Calculated properties

Calculations on a freestanding Hf0.5Zr0.5O2 membrane with (001) faces and 4 cation layers, derived from the polar oIII polymorph (Pca2_1) (P_s along c, interleaved Hf and Zr atomic layers, H⁺(ads) on the negative surface and OH⁻(ads) on the positive, 1 each per 26 Å² cell) with r²SCAN+rVV10 (remark: not checked against measurements; rough, as the bare film leaves this phase) yield a H2O uptake energy of the bare film, normalised to the number of charge pairs placed on its faces (negative if favourable) of -1.111 eV.
Calculations on a free-standing (001) film of 6 cation layers cut from tetragonal (P42/nmc) ZrO2 (indexed on a 3.6 × 3.6 × 5.2 Å cell, with 1 H2O taken up on each face per 26 Å² cell) with PBEsol on r²SCAN+rVV10 geometries (remark: the same calculation in r2SCAN+rVV10 missed its lab check; the film left that phase as it relaxed, and what it became depends on the search) yield a ΔE_ads per H2O vs. the bare slab (exothermic if negative) of -1.816 eV.
Calculations on an unsupported 8-cation-layer HfO2 (110) slab cleaved from the cubic Fm-3m phase (3 H2O adsorbed on each surface per 36 Å² cell) with r²SCAN+rVV10 (remark: this method missed its lab check; the film left that phase as it relaxed, and what it became depends on the search; rough, as the bare film leaves this phase) yield a ΔE_ads per H2O vs. the bare slab (exothermic if negative) of -1.806 eV.